DFT results

## TaNbP2 in Imm2
rVV10 results
theoretical band-gap energy: 0.00 eV

## HfTaNb2C4 in Cmmm, P = 1.5 GPa
GGA-PBEsol results
theoretical band-gap energy: 0.00 eV

## HgGeSe2, atomically thin sheet
HSE results
remark: doubtful: the step to a band edge, which was taken from another method's bands, may not hold here
theoretical band-gap energy: 0.53 eV

## Li8PtO6 in R-3
HSE06@PBE results
theoretical band-gap energy: 3.97 eV

## GeBi2Se2Te2 in Imm2
revTPSS results
remark: doubtful: the gap is so narrow that the bands may be crossed or inverted
theoretical band-gap energy: 0.06 eV

## InGa2Al2As5 in Cm, +2% strain along the [010] axis, no transverse cell relaxation
GGA-PBEsol results
theoretical band-gap energy: 0.41 eV

## NbMo2N3 in P-6m2, +1% isotropic strain within the (10-10) plane
r²SCAN results
theoretical band-gap energy: 0.00 eV

## Pd3Ni4Ge4Si in I4mm, +2% biaxial strain in (001), no Poisson relaxation
GGA-PBEsol results
theoretical band-gap energy: 0.00 eV

## Sn3CdO4 in P4mm
HSE results
theoretical band-gap energy: 1.14 eV

## Fe4PtNi5 in P2/m, -1.5% isotropic strain within the (100) plane
GGA-PBEsol results
theoretical band-gap energy: 0.00 eV

## anatase TiO2, P = 2 GPa
GFN1-xTB (tight binding) results
theoretical band-gap energy: 1.72 eV
lab value: TiO2 (anatase, I41/amd) at ambient pressure: band gap 3.2 eV (bulk value)

## InScN2 in P3m1
GGA-PBEsol results
theoretical band-gap energy: 1.44 eV